BiTa2Na3O9 (space group P-3m1, trigonal) / HSE12 / calculated E_gap 4.06 eV
YTeI (space group P4/nmm) / LDA / directionally averaged hole effective mass (harmonic mean) 0.361 m_e
CaCu2SeS (space group C2/m) / HSE / mean interatomic distance between sulfur and its 4 nearest neighbouring atoms 2.401 Å / mean interatomic distance between selenium and its 4 nearest neighbouring atoms 2.517 Å
Cd2Zn2SeTe3 (space group Amm2, orthorhombic) / MACE-MPA-0+D3(BJ) (machine-learned potential) / ω_max(Γ) of the simulation cell 183.8 cm⁻¹
IrRuMnNb (space group F-43m, cubic), (111) biaxial strain, ε = -0.5% / GGA-PBEsol / net magnetic moment μ 1.18 μB per atom
LaLuS2 (space group P4/mmm) / r²SCAN+rVV10 / ΔHf -2.23 eV atom⁻¹
Ca2SrBaO2Te2 (space group P3m1, trigonal) / MACE-MPA-0 (machine-learned potential) / Voigt–Reuss–Hill shear modulus 14.88 GPa / VRH Young's modulus 39.12 GPa / single-crystal elastic constant C11 49.69 GPa / single-crystal elastic constant C12 27.51 GPa / single-crystal elastic constant C13 27.31 GPa / single-crystal elastic constant C33 52.02 GPa
Pd3Te2 (space group R32, rhombohedral) / PBEsol+DMFT / calculated E_gap 0.00 eV
CsB2NbO6 (space group R-3m, rhombohedral) / MACE-MPA-0 (machine-learned potential) / ΔHf -2.62 eV atom⁻¹
BeCaSbH (space group P3m1, trigonal) / LAK / directionally averaged hole effective mass (harmonic mean) 0.275 m_e
Na2TeBr4I2 (space group C2/m, monoclinic) / GGA-PBEsol / shear sound speed (polycrystalline) 1.048 km s⁻¹ / Debye temperature ΘD from the average sound velocity 109.1 K
MoTa3C4 (space group Pmmm, orthorhombic) / PET-MAD-S 1.6 (machine-learned potential) / B0 269 GPa